Calculated properties

Q: What does rev-vdW-DF2//r²SCAN+rVV10 give for the reaction Mo(cht)(CO)3 → Mo(cht)(CO)2* + CO (Mo(cht)(CO)3 = tricarbonyl(cycloheptatriene)molybdenum) at a full inhibitor layer of acetylacetone (enol) (bound by Hacac + NH2* → C5H7O2* + NH3; 3.4 per nm²), less one molecule per cell, on amorphous Si3N4 with 4.3 NH2 and 4.3 NH per 100 Å² of surface (supercell area of 1.16 nm²) (remark: not checked against measurements; from a constrained structure, not a true saddle; its edge-sharing tetrahedra may be unusually reactive; one patch of a glass that a learned potential made; the slab has a lower form)?
A: The transition-state energy (relative to the separated reactants) is 2.46 eV, the activation barrier (from the adsorbed state) is 3.16 eV and the shift of the transition-state energy by the inhibitor (inhibited less uninhibited surface, each at its best site) is 1.73 eV.